DFT results

rhombohedral W$_{4}$Cr$_{9}$ (R$\bar{3}$m), biaxially strained by -0.8% in the (0001) plane by r2SCAN+rVV10 => calculated band gap 0.00 eV
fluorite-type purple gold, uniaxial [110] strain of +2%, laterally clamped by HSE06 => calculated band gap 0.00 eV; vs experiment: unstrained AuAl2 (Fm-3m): band gap = 0 eV (a metal, no gap)
triclinic C$_{10}$H$_{18}$Br$_{2}$N$_{4}$S$_{2}$Sn (P$\bar{1}$), -1.2% uniaxial strain parallel to [010] by HSE06+D3(BJ) (remark: doubtful: the cell's symmetry or starting geometry may have kept it from a lower structure) => calculated band gap 4.53 eV
ScOI (C2/m), -3% biaxial strain in the (100) plane, other dimensions held by rVV10 => calculated band gap 1.79 eV
tetragonal BaLa$_{2}$MgS$_{5}$ (I4/mcm), uniaxial [110] strain of +2%, laterally clamped by PBEsol => calculated band gap 1.30 eV
tetragonal Sc$_{5}$HfAg$_{4}$ (P4/mmm) by HSE06 => calculated band gap 0.00 eV
monoclinic MgTi$_{2}$N (C2/m) by r2SCAN+rVV10 => calculated band gap 0.00 eV
B7N3P3As (Imm2), at 8 GPa by HSE06 => calculated band gap 1.04 eV
triclinic C$_{4}$H$_{12}$F$_{4}$O$_{2}$S$_{2}$Ge$_{2}$ (P$\bar{1}$), under an applied pressure of 4.5 GPa by PBEsol0 => calculated band gap 6.02 eV
hexagonal CsTmS$_{2}$ (P6$_{3}$/mmc) by PBEsol+SOC => calculated band gap 0.00 eV
Co4Mn3 (R-3m) by PBEsol+DMFT => calculated band gap 0.00 eV
cubic VBiO$_{3}$ (Pm$\bar{3}$m), same cell size and shape as AlBiO$_{3}$ by SCAN => calculated band gap 0.00 eV